Computed values

## Cu2AlGaO4 in P-3m1, no. 164
GGA-PBEsol results
remark: doubtful
hole effective mass (harmonic mean over directions): 4.064 m_e